| formula | system | method | remark | adiabatic ionization energy [eV] | vertical electron affinity [eV] | adiabatic electron affinity [eV] | anion vertical detachment energy [eV] |
|---|---|---|---|---|---|---|---|
| gaseous NBr3 | name: nitrogen tribromide | B2GP-PLYP-D3(BJ)//ωB97X-D3(BJ) | not checked against measurements | 9.02 | 1.68 | 2.46 | 3.43 |